Relaxed structures from a DFT study of the etch step (*N)3Si(NH2) + HF(g) → (*N)2SiF(NH2) + *NH (HF breaking the Si-N back bond) on β-Si3N4(10-10) with 4.5 NH2 and 4.5 NH per nm²

They can include metastable forms, forms that only their symmetry keeps from distorting, and reference structures, such as a clean host or a free molecule. Many lattices were held, and may come from another functional. Learned potentials proposed many of the starting structures, and made any amorphous part.

A slab (1 F, 31 H, 54 N and 36 Si atoms), relaxed in r2SCAN+rVV10 with the first 48 atoms held:
122
Lattice="11.5584 0 0 -1.5723 11.451 0 0 0 25" pbc="T T F"
H 10.957 0.417 6
H 8.768 2.325 6
H 6.58 4.234 6
H 4.391 6.142 6
H 2.203 8.051 6
H 0.014 9.96 6
H 4.838 0.961 7.159
H 2.649 2.869 7.159
H 0.461 4.778 7.159
H 9.831 6.686 7.159
H 7.642 8.595 7.159
H 5.454 10.504 7.159
Si 10.872 0.317 7.477
Si 8.683 2.225 7.477
Si 6.495 4.134 7.477
Si 4.306 6.042 7.477
Si 2.118 7.951 7.477
Si -0.071 9.859 7.477
N 5.232 0.477 7.955
N 9.247 0.663 7.975
N 3.044 2.386 7.955
N 7.058 2.571 7.975
N 0.855 4.294 7.955
N 4.87 4.48 7.975
N 10.225 6.203 7.955
N 2.681 6.388 7.975
N 8.037 8.111 7.955
N 0.493 8.297 7.975
N 5.848 10.02 7.955
N 9.863 10.205 7.975
N 0.355 1.511 8.179
N 9.725 3.42 8.179
N 7.536 5.328 8.179
N 5.348 7.237 8.179
N 3.159 9.145 8.179
N 0.971 11.054 8.179
Si 1.998 1.187 8.629
Si -0.191 3.095 8.629
Si 9.18 5.003 8.629
Si 6.991 6.912 8.629
Si 4.803 8.82 8.629
Si 2.614 10.729 8.629
Si 6.138 1.516 8.997
Si 3.95 3.425 8.997
Si 1.761 5.333 8.997
Si -0.427 7.242 8.997
Si 8.943 9.15 8.997
Si 6.754 11.059 8.997
N 5.061 2.508 9.948
N 2.871 4.411 9.941
N 7.869 10.143 9.949
N 7.254 0.6 9.951
N 0.688 6.336 9.951
N 10.073 8.235 9.958
N 4.932 8.912 10.349
N 2.739 10.824 10.349
N 2.111 1.272 10.354
N -0.074 3.174 10.356
N 9.291 5.086 10.351
N 7.107 6.997 10.354
Si 3.234 0.355 11.299
Si 1.043 2.255 11.313
Si 10.406 4.159 11.299
Si 8.221 6.072 11.305
Si 6.038 7.987 11.307
Si 3.856 9.897 11.292
Si 7.371 0.724 11.682
Si 5.181 2.632 11.678
Si 2.994 4.521 11.667
Si 0.808 6.427 11.673
Si 10.17 8.354 11.688
Si 7.991 10.267 11.68
N 2.438 6.093 12.123
N 9.63 9.929 12.14
N 9.007 0.392 12.173
N 6.813 2.301 12.154
N 4.628 4.211 12.153
N 4.133 1.423 12.297
N 1.955 3.32 12.3
N -0.243 5.228 12.273
N 9.123 7.144 12.295
N 0.243 7.983 12.301
N 2.941 8.833 12.302
N 6.94 9.06 12.296
N 0.75 10.755 12.332
N 4.748 10.966 12.295
N 0.148 1.224 12.386
N 9.509 3.135 12.363
N 7.323 5.042 12.368
N 5.126 6.956 12.366
Si 7.882 3.469 12.848
Si 3.485 7.275 12.801
Si 10.077 1.57 12.858
Si 5.696 5.384 12.853
Si 1.364 9.246 12.88
Si -0.868 11.106 12.861
H 4.404 1.031 13.19
H 2.267 2.902 13.168
H -0.139 4.972 13.245
H 9.322 6.804 13.228
H 7.191 8.689 13.203
H 4.999 10.589 13.199
H -0.201 7.356 13.831
N 3.28 7.032 14.501
N 10.042 1.408 14.58
N 7.816 3.235 14.56
N 5.646 5.184 14.569
N 1.395 9.368 14.585
N -0.956 10.993 14.582
F -0.424 6.96 14.691
H 2.407 6.607 14.786
H 11.342 0.037 14.913
H 6.898 3.456 14.937
H -1.013 10.041 14.927
H 9.118 1.605 14.958
H 10.699 2.025 15.049
H 4.773 5.542 14.953
H 0.931 10.185 14.965
H 8.502 3.774 15.079
H 6.407 5.653 15.05
H 3.509 7.795 15.125
H 1.282 8.573 15.193

A slab (1 F, 31 H, 54 N and 36 Si atoms), relaxed in r2SCAN+rVV10 with the first 48 atoms held:
122
Lattice="11.5584 0 0 -1.5723 11.451 0 0 0 25" pbc="T T F"
H 10.957 0.417 6
H 8.768 2.325 6
H 6.58 4.234 6
H 4.391 6.142 6
H 2.203 8.051 6
H 0.014 9.96 6
H 4.838 0.961 7.159
H 2.649 2.869 7.159
H 0.461 4.778 7.159
H 9.831 6.686 7.159
H 7.642 8.595 7.159
H 5.454 10.504 7.159
Si 10.872 0.317 7.477
Si 8.683 2.225 7.477
Si 6.495 4.134 7.477
Si 4.306 6.042 7.477
Si 2.118 7.951 7.477
Si -0.071 9.859 7.477
N 5.232 0.477 7.955
N 9.247 0.663 7.975
N 3.044 2.386 7.955
N 7.058 2.571 7.975
N 0.855 4.294 7.955
N 4.87 4.48 7.975
N 10.225 6.203 7.955
N 2.681 6.388 7.975
N 8.037 8.111 7.955
N 0.493 8.297 7.975
N 5.848 10.02 7.955
N 9.863 10.205 7.975
N 0.355 1.511 8.179
N 9.725 3.42 8.179
N 7.536 5.328 8.179
N 5.348 7.237 8.179
N 3.159 9.145 8.179
N 0.971 11.054 8.179
Si 1.998 1.187 8.629
Si -0.191 3.095 8.629
Si 9.18 5.003 8.629
Si 6.991 6.912 8.629
Si 4.803 8.82 8.629
Si 2.614 10.729 8.629
Si 6.138 1.516 8.997
Si 3.95 3.425 8.997
Si 1.761 5.333 8.997
Si -0.427 7.242 8.997
Si 8.943 9.15 8.997
Si 6.754 11.059 8.997
N 7.263 0.613 9.934
N 5.066 2.512 9.939
N 2.873 4.416 9.945
N 0.684 6.323 9.936
N 10.052 8.227 9.937
N 7.871 10.144 9.945
N 2.1 1.236 10.365
N -0.074 3.155 10.365
N 9.298 5.084 10.367
N 7.095 6.99 10.363
N 4.915 8.898 10.364
N 2.75 10.826 10.363
Si 3.252 0.366 11.318
Si 1.048 2.239 11.327
Si 10.411 4.148 11.315
Si 8.21 6.068 11.316
Si 6.037 7.987 11.326
Si 3.887 9.925 11.311
Si 7.404 0.757 11.656
Si 5.209 2.666 11.657
Si 3.008 4.556 11.668
Si 0.796 6.418 11.652
Si 10.139 8.351 11.654
Si 8.021 10.285 11.671
N 9.033 0.408 12.136
N 6.84 2.327 12.12
N 4.64 4.234 12.146
N 2.442 6.14 12.133
N 0.173 7.937 12.135
N 9.666 9.948 12.133
N 4.175 1.458 12.26
N 1.96 3.341 12.299
N -0.218 5.192 12.323
N 9.079 7.156 12.32
N 6.966 9.071 12.302
N 4.824 10.982 12.301
N 0.183 1.21 12.426
N 9.529 3.121 12.391
N 7.327 5.038 12.39
N 5.127 6.973 12.407
N 3.049 8.963 12.505
N 0.876 10.834 12.515
Si 10.103 1.549 12.872
Si 7.901 3.467 12.86
Si 5.701 5.395 12.872
Si 3.48 7.326 12.866
Si -0.799 11.087 12.914
H 0.262 4.641 13.028
H 5.34 10.418 12.973
H 9.539 6.645 13.068
H 0.23 8 13.149
H 7.339 8.608 13.123
H 4.223 1.239 13.247
H 2.277 2.926 13.167
Si 1.972 9.894 13.488
H 3.734 11.194 14.353
F 1.079 8.949 14.458
N 10.031 1.303 14.578
N 7.815 3.202 14.567
N 5.633 5.158 14.585
N 3.308 7.043 14.566
N -0.862 10.98 14.631
N 2.878 10.75 14.656
H 6.903 3.455 14.943
H 2.374 6.798 14.868
H 9.12 1.535 14.966
H 4.748 5.5 14.958
H -0.523 10.124 15.047
H 9.781 11.213 15.005
H 10.746 1.793 15.105
H 8.523 3.697 15.099
H 6.375 5.642 15.08
H 3.658 7.772 15.178
H 2.398 11.282 15.369

A slab (1 F, 31 H, 54 N and 36 Si atoms), relaxed in r2SCAN+rVV10 with the first 48 atoms held:
122
Lattice="11.5584 0 0 -1.5723 11.451 0 0 0 25" pbc="T T F"
H 10.957 0.417 6
H 8.768 2.325 6
H 6.58 4.234 6
H 4.391 6.142 6
H 2.203 8.051 6
H 0.014 9.96 6
H 4.838 0.961 7.159
H 2.649 2.869 7.159
H 0.461 4.778 7.159
H 9.831 6.686 7.159
H 7.642 8.595 7.159
H 5.454 10.504 7.159
Si 10.872 0.317 7.477
Si 8.683 2.225 7.477
Si 6.495 4.134 7.477
Si 4.306 6.042 7.477
Si 2.118 7.951 7.477
Si -0.071 9.859 7.477
N 5.232 0.477 7.955
N 9.247 0.663 7.975
N 3.044 2.386 7.955
N 7.058 2.571 7.975
N 0.855 4.294 7.955
N 4.87 4.48 7.975
N 10.225 6.203 7.955
N 2.681 6.388 7.975
N 8.037 8.111 7.955
N 0.493 8.297 7.975
N 5.848 10.02 7.955
N 9.863 10.205 7.975
N 0.355 1.511 8.179
N 9.725 3.42 8.179
N 7.536 5.328 8.179
N 5.348 7.237 8.179
N 3.159 9.145 8.179
N 0.971 11.054 8.179
Si 1.998 1.187 8.629
Si -0.191 3.095 8.629
Si 9.18 5.003 8.629
Si 6.991 6.912 8.629
Si 4.803 8.82 8.629
Si 2.614 10.729 8.629
Si 6.138 1.516 8.997
Si 3.95 3.425 8.997
Si 1.761 5.333 8.997
Si -0.427 7.242 8.997
Si 8.943 9.15 8.997
Si 6.754 11.059 8.997
N 5.064 2.509 9.941
N 2.876 4.423 9.947
N 10.055 8.228 9.945
N 7.865 10.135 9.95
N 7.25 0.596 9.952
N 0.691 6.329 9.951
N 4.915 8.898 10.349
N 2.124 1.278 10.357
N -0.069 3.18 10.358
N 9.303 5.09 10.357
N 7.118 7.004 10.353
N 2.738 10.823 10.351
Si 3.235 0.35 11.303
Si 1.046 2.258 11.309
Si 10.421 4.171 11.312
Si 8.237 6.084 11.307
Si 6.052 7.993 11.301
Si 3.858 9.9 11.295
Si 7.37 0.709 11.683
Si 5.179 2.62 11.662
Si 2.988 4.539 11.673
Si 0.808 6.453 11.682
Si 10.179 8.364 11.67
Si 7.982 10.264 11.681
N 4.624 4.192 12.138
N 9.626 9.941 12.133
N 9.005 0.393 12.164
N 6.809 2.293 12.152
N 2.448 6.114 12.18
N 0.253 8.029 12.153
N 4.135 1.418 12.321
N 1.962 3.318 12.313
N -0.211 5.224 12.299
N 5.149 6.935 12.343
N 9.152 7.146 12.277
N 2.945 8.855 12.327
N 6.936 9.064 12.29
N 4.739 10.967 12.309
N 0.153 1.217 12.366
N 9.519 3.133 12.373
N 7.334 5.044 12.373
N 0.768 10.762 12.356
Si 7.887 3.46 12.83
Si 5.691 5.366 12.808
Si 3.529 7.312 12.809
Si 1.329 9.194 12.832
Si -0.86 11.092 12.838
Si 10.087 1.555 12.855
H 4.596 0.894 13.058
H 2.401 2.809 13.073
H 0.114 4.8 13.158
H 4.942 10.588 13.233
H 9.209 6.936 13.263
H 6.698 9.07 13.277
N 7.817 3.18 14.537
N 5.46 5.182 14.52
N 1.32 8.965 14.548
N -0.909 10.818 14.545
N 10.067 1.31 14.564
N 3.614 7.369 14.561
H 5.081 4.301 14.835
H 4.471 8.502 14.765
F 5.106 9.338 14.811
H 6.9 3.056 14.94
H 4.08 6.539 14.931
H 0.402 9.164 14.939
H 9.735 11.042 14.932
H 9.171 1.56 14.972
H 2.703 7.538 14.987
H 1.997 9.547 15.033
H 10.796 1.808 15.064
H 8.361 3.797 15.128
H -0.212 11.334 15.071
H 6.181 5.502 15.153

A slab (1 F, 31 H, 54 N and 36 Si atoms), relaxed in r2SCAN+rVV10 with the first 48 atoms held:
122
Lattice="11.5584 0 0 -1.5723 11.451 0 0 0 25" pbc="T T F"
H 10.957 0.417 6
H 8.768 2.325 6
H 6.58 4.234 6
H 4.391 6.142 6
H 2.203 8.051 6
H 0.014 9.96 6
H 4.838 0.961 7.159
H 2.649 2.869 7.159
H 0.461 4.778 7.159
H 9.831 6.686 7.159
H 7.642 8.595 7.159
H 5.454 10.504 7.159
Si 10.872 0.317 7.477
Si 8.683 2.225 7.477
Si 6.495 4.134 7.477
Si 4.306 6.042 7.477
Si 2.118 7.951 7.477
Si -0.071 9.859 7.477
N 5.232 0.477 7.955
N 9.247 0.663 7.975
N 3.044 2.386 7.955
N 7.058 2.571 7.975
N 0.855 4.294 7.955
N 4.87 4.48 7.975
N 10.225 6.203 7.955
N 2.681 6.388 7.975
N 8.037 8.111 7.955
N 0.493 8.297 7.975
N 5.848 10.02 7.955
N 9.863 10.205 7.975
N 0.355 1.511 8.179
N 9.725 3.42 8.179
N 7.536 5.328 8.179
N 5.348 7.237 8.179
N 3.159 9.145 8.179
N 0.971 11.054 8.179
Si 1.998 1.187 8.629
Si -0.191 3.095 8.629
Si 9.18 5.003 8.629
Si 6.991 6.912 8.629
Si 4.803 8.82 8.629
Si 2.614 10.729 8.629
Si 6.138 1.516 8.997
Si 3.95 3.425 8.997
Si 1.761 5.333 8.997
Si -0.427 7.242 8.997
Si 8.943 9.15 8.997
Si 6.754 11.059 8.997
N 7.254 0.602 9.937
N 5.062 2.507 9.944
N 2.877 4.419 9.94
N 0.685 6.325 9.937
N 10.056 8.236 9.939
N 7.864 10.139 9.943
N 2.128 1.266 10.362
N -0.057 3.182 10.359
N 9.312 5.093 10.359
N 7.117 6.998 10.36
N 4.911 8.891 10.366
N 2.73 10.791 10.367
Si 3.248 0.351 11.32
Si 1.066 2.268 11.313
Si 10.435 4.178 11.311
Si 8.248 6.089 11.312
Si 6.054 7.99 11.318
Si 3.879 9.911 11.32
Si 7.397 0.754 11.656
Si 5.197 2.649 11.669
Si 3.012 4.561 11.66
Si 0.817 6.467 11.656
Si 10.191 8.382 11.659
Si 8.002 10.285 11.667
N 9.031 0.419 12.126
N 6.838 2.329 12.13
N 4.647 4.232 12.135
N 2.461 6.153 12.105
N 0.282 8.055 12.103
N 9.644 9.961 12.127
N 4.152 1.438 12.302
N 1.97 3.354 12.302
N -0.213 5.255 12.302
N 9.165 7.162 12.294
N 6.964 9.072 12.288
N 4.786 10.999 12.275
N 0.181 1.236 12.389
N 9.548 3.143 12.382
N 7.361 5.054 12.385
N 5.169 6.96 12.403
N 0.796 10.775 12.411
N 3.019 8.911 12.509
Si 10.105 1.565 12.852
Si 7.917 3.474 12.853
Si 5.73 5.376 12.861
Si 3.535 7.26 12.874
Si 1.322 9.189 12.882
Si -0.844 11.108 12.864
H 2.334 2.905 13.134
H 0.166 4.798 13.124
H 4.462 1.031 13.177
H 9.498 6.735 13.15
H 7.189 8.729 13.213
H 4.988 10.721 13.227
H 3.618 9.558 13.981
N 10.037 1.287 14.556
N 7.856 3.194 14.556
N 5.669 5.096 14.564
N 3.428 6.933 14.563
N 1.199 8.852 14.568
N -0.921 10.828 14.565
F 3.958 9.922 14.816
H 9.118 1.504 14.936
H 6.945 3.426 14.944
H 4.755 5.33 14.945
H 2.486 7.107 14.908
H 0.26 9.033 14.912
H 9.736 11.099 14.951
H 10.73 1.8 15.09
H 8.564 3.69 15.088
H 6.372 5.601 15.093
H 4.06 7.488 15.133
H -0.189 11.278 15.103
H 1.855 9.343 15.168

A slab (1 F, 31 H, 54 N and 36 Si atoms), relaxed in r2SCAN+rVV10 with the first 48 atoms held:
122
Lattice="11.5584 0 0 -1.5723 11.451 0 0 0 25" pbc="T T F"
H 10.957 0.417 6
H 8.768 2.325 6
H 6.58 4.234 6
H 4.391 6.142 6
H 2.203 8.051 6
H 0.014 9.96 6
H 4.838 0.961 7.159
H 2.649 2.869 7.159
H 0.461 4.778 7.159
H 9.831 6.686 7.159
H 7.642 8.595 7.159
H 5.454 10.504 7.159
Si 10.872 0.317 7.477
Si 8.683 2.225 7.477
Si 6.495 4.134 7.477
Si 4.306 6.042 7.477
Si 2.118 7.951 7.477
Si -0.071 9.859 7.477
N 5.232 0.477 7.955
N 9.247 0.663 7.975
N 3.044 2.386 7.955
N 7.058 2.571 7.975
N 0.855 4.294 7.955
N 4.87 4.48 7.975
N 10.225 6.203 7.955
N 2.681 6.388 7.975
N 8.037 8.111 7.955
N 0.493 8.297 7.975
N 5.848 10.02 7.955
N 9.863 10.205 7.975
N 0.355 1.511 8.179
N 9.725 3.42 8.179
N 7.536 5.328 8.179
N 5.348 7.237 8.179
N 3.159 9.145 8.179
N 0.971 11.054 8.179
Si 1.998 1.187 8.629
Si -0.191 3.095 8.629
Si 9.18 5.003 8.629
Si 6.991 6.912 8.629
Si 4.803 8.82 8.629
Si 2.614 10.729 8.629
Si 6.138 1.516 8.997
Si 3.95 3.425 8.997
Si 1.761 5.333 8.997
Si -0.427 7.242 8.997
Si 8.943 9.15 8.997
Si 6.754 11.059 8.997
N 7.257 0.604 9.948
N 5.062 2.508 9.944
N 2.873 4.412 9.94
N 0.682 6.32 9.943
N 10.056 8.229 9.938
N 7.868 10.147 9.944
N 2.118 1.272 10.358
N -0.068 3.175 10.361
N 9.299 5.084 10.356
N 7.115 6.997 10.361
N 4.931 8.907 10.36
N 2.742 10.815 10.36
Si 3.246 0.364 11.307
Si 1.06 2.267 11.318
Si 10.427 4.174 11.31
Si 8.241 6.081 11.312
Si 6.051 7.991 11.314
Si 3.871 9.905 11.31
Si 7.387 0.74 11.675
Si 5.193 2.647 11.669
Si 3.006 4.549 11.662
Si 0.814 6.456 11.665
Si 10.19 8.364 11.656
Si 8.001 10.279 11.669
N 6.83 2.318 12.138
N 4.643 4.229 12.137
N 2.454 6.13 12.109
N 0.275 8.045 12.132
N 9.644 9.943 12.104
N 9.026 0.406 12.167
N 4.158 1.431 12.293
N 1.971 3.342 12.291
N -0.235 5.261 12.283
N 9.145 7.164 12.304
N 6.959 9.068 12.306
N 4.78 10.972 12.305
N 0.176 1.24 12.413
N 9.534 3.146 12.381
N 7.348 5.052 12.386
N 5.157 6.965 12.396
N 2.978 8.862 12.381
N 0.769 10.775 12.362
Si 3.514 7.273 12.836
Si 1.345 9.218 12.807
Si 10.096 1.579 12.868
Si 7.902 3.473 12.853
Si 5.716 5.382 12.857
Si -0.865 11.105 12.85
H 7.329 8.611 13.131
H 5.148 10.52 13.133
H 4.436 1.043 13.185
H 2.211 2.988 13.207
H 9.494 6.738 13.155
H -0.125 5.044 13.266
N 3.349 6.966 14.521
N 10.072 1.402 14.591
N 7.828 3.203 14.559
N 5.655 5.115 14.564
N 1.236 9.09 14.571
N -0.975 10.877 14.571
H -1.324 9.95 14.803
H 11.453 0.068 14.948
H 6.907 3.427 14.928
H 4.745 5.356 14.945
H 2.437 6.704 14.879
H 0.656 7.779 14.906
H 9.14 1.552 14.97
H 10.685 2.072 15.05
H 2.153 9.094 15.002
H 0.686 9.866 14.955
H 8.512 3.73 15.093
H 6.362 5.616 15.091
F 0.352 6.812 15.085
H 3.884 7.485 15.204
